First-principles data

GaP (gallium monophosphide), Mg–Mg complex (MgGa–MgGa), charge -1, spin 1/2, about C2v symmetry, nucleus: Ga with 4 P at 2.33 to 2.37 Å, 4.47 Å from the atom with the most spin, mean of 4 alike | r2SCAN on HSE06 geometries (remark: probably depends on the cell's size; the isotropic part lacks core polarization; in a test radical the isotropic part was over 25% off the all-electron value) | gallium-69 contact hyperfine constant: -17.1 MHz | dipolar hyperfine coupling T(⁶⁹Ga) (A∥ = A_iso + 2T): -0.69 MHz
reaction Ir(C2H4)2(acac)* → Ir(CH3C(O)CC(CH3)O)(C2H4)2* + H* on Ir(211) precovered with 7.7 O per nm², 1.82 nm² cell, acac: acetylacetonate | harmonic transition-state theory on RPBE//rev-vdW-DF2 (remark: may be too fast, as any rise to the separated fragments isn't counted; the reactant is unbound in this method, so this means little) | lg(k_fwd/s⁻¹) at 200 °C: -12.3 | lg(k_fwd/s⁻¹) at 300 °C: -8.1 | lg(k_fwd/s⁻¹) at 400 °C: -5.1
beta-Si3N4 (P63/m), Ti on Si's site next to a vacancy of N, on the N site with 3 Si neighbours at a mean 1.73 Å, net spin 0 μB at charge +3 and 1 μB at charge +2, in a metastable form at charge +2 | DD-r2SCAN (remark: it has rearranged away from the named sites; one charge is never the lowest (negative U); such values missed their lab check) | emission linewidth at 0 K for electron capture by the +3 charge state: 0.55 eV | 0 K emission peak width (FWHM) for capture of a VBM hole by the +2 charge state: 0.55 eV
bismuth-doped Si₃Ge (P-4m2) containing 1.9×10²⁰ cm⁻³ of substitutional Bi_Ge (1.56% of that sublattice), ordered alloy, periodically repeated neutral dopants, lattice constants fixed at the undoped r2SCAN values, no SOC | r2SCAN (remark: the same calculation in HSE06 missed its lab check) | calculated energy gap change of the dopant-free host with an equal number of excess electrons in a homogeneous neutralizing background: 0.001 eV